First-principles data

* RhMnSi (No. 189): r²SCAN wavelength (dip in reflectance) 560 nm, reflectance (dip in reflectance) 45 %
* Ba2Pt6ZnSi (R-3m): r²SCAN wavelength (dip in reflectance) 720 nm, reflectance (dip in reflectance) 49 %
* Bi2Hf4SbAs (No. 164): r²SCAN wavelength (dip in reflectance) 520 nm, reflectance (dip in reflectance) 43 %
* AlSc2Si (No. 38): r²SCAN wavelength (dip in reflectance) 570 nm, reflectance (dip in reflectance) 43 %
* GaSr2Si3 (No. 25): r²SCAN wavelength (dip in reflectance) 610 nm, reflectance (dip in reflectance) 24 %
* Ni2La3Ca2 (No. 12): r²SCAN wavelength (dip in reflectance) 400 nm, reflectance (dip in reflectance) 46 %
* Ag3Y4 (No. 139): r²SCAN wavelength (dip in reflectance) 520 nm, reflectance (dip in reflectance) 46 %
* Pt2YLa2 (No. 127): r²SCAN wavelength (dip in reflectance) 390 nm, reflectance (dip in reflectance) 42 %